Calculated properties

periodic bulk crystal of GaF3 (R-3c), etch reaction GaF3(s) + 2 HCl(g) → GaFCl2(g) + 2 HF(g) by ωB97M-V//r²SCAN+rVV10 (remark: only r2SCAN+rVV10 has a lab check's verdict) -> overall reaction energy per atom removed 1.93 eV